DFT results

Cs4VS4 [P42/nmc, #137], (110) slab; r²SCAN+rVV10; ionization energy 2.1 eV